Calculated properties

BaTiAs2O8 (P-3) by B3LYP → theoretical E_gap 4.88 eV